Calculated properties

adsorbed Mo(C$_{6}$H$_{6}$)$_{2}$ on alpha-cristobalite SiO$_{2}$(101), 4.9 single SiOH/nm², non-dissociative adsorption, θ = 0.61 nm⁻²; r²SCAN+rVV10; shortest nonbonded distance from adsorbate Mo to surface H: 2.80 Å; largest change in Mo-C bond length on adsorption: 0.039 Å
Mo(C$_{6}$H$_{6}$)$_{2}$ adsorption on OH- and H-covered Si(100)-2×1, one OH and one H per dimer, all OH on the same side of the row, non-dissociative adsorption, θ = 0.85 nm⁻²; r²SCAN+rVV10 (remark: the gap nearly closes, so it's sensitive to the cell and method); shortest nonbonded distance from adsorbate Mo to surface H: 2.72 Å; largest change in Mo-C bond length on adsorption: 0.025 Å
Mo(C$_{6}$H$_{6}$)$_{2}$ on an a-Al$_{2}$O$_{3}$ surface with an OH density of 7.2 nm⁻², non-dissociative adsorption, θ = 0.90 nm⁻²; r²SCAN+rVV10 (remark: one small patch, and a learned potential made the glass; the surface is metastable, as it has a lower form); shortest nonbonded distance from adsorbate Mo to surface H: 3.08 Å; largest change in Mo-C bond length on adsorption: 0.021 Å